First-principles data

With r2SCAN+D4, we obtain for NaCuC2 (P4/mmm) (-1% biaxial strain in the (110) plane) a wavenumber of the lowest-lying optical phonon at the Brillouin zone centre (negative if imaginary) of 100.9 cm^-1. Calculations on NiCu2In (P4/mmm) with PBEsol yield an E_f of -0.04 eV/atom.